Hf6RuGa2 in P-62m, at 8 GPa by CHGNet 0.3.0 (machine-learned potential) → mean atomic volume 18.8 A^3/atom